First-principles data

rev-vdW-DF2 run on rhombohedral W5Al2C3 (space group No. 166), Mo_W (site 3 of 3), 1/20 substitution (remark: doubtful: the cells may differ in a second way, such as a distortion that only some of them made, so their differences needn't come from the stated change) finished: average DOS within approximately ±0.4 eV of the Fermi level = 0.601 states/eV per atom
HSE06 run on cubic Rh3Sn (space group No. 221), Zn_Sn, doped with 11.1% zinc finished: average DOS within approximately ±0.4 eV of the Fermi level = 0.577 states/eV per atom
r2SCAN run on triclinic MgAuF5 (space group No. 2) finished: computed largest energy gap near the Fermi level = 2.842 eV, computed E_gap (HOMO-LUMO) = 2.684 eV
AM05 run on tetragonal Au4Ag3Al (space group No. 123), neutral Al_Au (12-fold site), 32 atoms/cell finished: average DOS within approximately ±0.4 eV of the Fermi level = 0.275 states/eV per atom
r2SCAN run on orthorhombic In5AsSb4 (space group No. 44) finished: heat of formation = -0.26 eV per atom
HSEsol run on tetragonal Li2BaSiTe4(100) surface (space group No. 121), 3.7 Å thick finished: IP = 5.82 eV
r2SCAN run on orthorhombic Mg3Hf2ZrNi3 (space group No. 38) finished: heat of formation = -0.17 eV per atom
r2SCAN run on rhombohedral Na2MnTeO6 (space group No. 146), vanadium atom occupying a Mn lattice site, 1/4 substitution finished: total magnetic moment per cell = 10 μ_B, largest on-site spin moment = 2.638 μ_B
BEEF-vdW run on tetragonal K2Ca2SbBi (space group No. 99), neutral Sb_Bi, 24-atom supercell, elemental reference states (remark: doubtful: it includes the strain energy of another functional's geometry) finished: E_form = -0.35 eV
PBEsol run on tetragonal Ca2AgIn8 (space group No. 123) finished: average DOS within approximately ±0.4 eV of the Fermi level = 0.437 states/eV per atom
PBEsol run on orthorhombic K2AuAgO4(010) surface (space group No. 38), 10.7 Å thick finished: IP = 3.98 eV
r2SCAN run on tetragonal Na2AgAsS4(100) surface (space group No. 82), 3.5 Å thick finished: CBM depth below vacuum = 3.74 eV
PBEsol run on tetragonal RhNi3Al4 (space group No. 123) finished: lowest ω_opt(Γ) (< 0 if imaginary) = 108.3 1/cm
HSE06 run on rhombohedral LaY3O6 (space group No. 146), neutral Li_i, 30 atoms/cell finished: computed largest energy gap near the Fermi level = 4.317 eV, computed E_gap (HOMO-LUMO) = 1.274 eV, total magnetic moment per cell = 1 μ_B, largest on-site spin moment = 0.083 μ_B
HSE06 run on MnCo4 (space group I4/m), (110) surface, 11.6 Å film finished: computed bandgap = 0.00 eV
HSE06 run on Fr4AuBr3 (space group Cmmm), Zn substituting for Au, 1 in 4 finished: cell length a = 10.65 angstrom, cell parameter along the b axis = 15.02 angstrom, cell parameter along the c axis = 5.358 angstrom, average distance from the impurity site to the 6 nearest atoms = 3.931 angstrom, relative change in volume per atom = 1.090 %
r²SCAN+D3(BJ) run on monoclinic SnTeS4 (space group No. 10) finished: V/N = 23.9 Å³/atom
r2SCAN run on monoclinic CaGdLi2Pb2 (space group No. 12) finished: net spin moment = 1.18 μB per atom
HSE06 run on MnFe3Co, film with its surfaces parallel to the (010) planes, thickness: approx. 8 Å, indexing: ordered cell, substitution: Pt for outermost Mn finished: average DOS within approximately ±0.2 eV of the Fermi level = 0.359 states/eV per atom, near-E_F spin polarization = -40.91 %, largest on-site spin moment = 3.596 μ_B
MACE-MPA-0 (machine-learned potential) run on orthorhombic Al2B3N5 (space group No. 44), Ga_B (site 2 of 2), 1/15 substitution finished: ΔE_sub = 1.64 eV
DD-RSH-CAM run on tetragonal lead titanate, Sb_Ti, 1/8 substitution (remark: doubtful) finished: computed largest energy gap near the Fermi level = 2.165 eV, total magnetic moment per cell = 1 μ_B, largest on-site spin moment = 0.638 μ_B
rVV10 run on hexagonal CaAuSb (space group No. 186) finished: computed bandgap = 0.00 eV
LDA run on rhombohedral In3GaP2Sb2(11-20) surface (space group No. 160), 4.3 Å thick (remark: doubtful: it includes the strain energy of another functional's geometry) finished: surface energy per unit area = 0.51 J m-2
HSE06 run on Heusler HfNi2Al(110) surface (space group No. 225), 4.3 Å thick finished: work function φ = 3.96 eV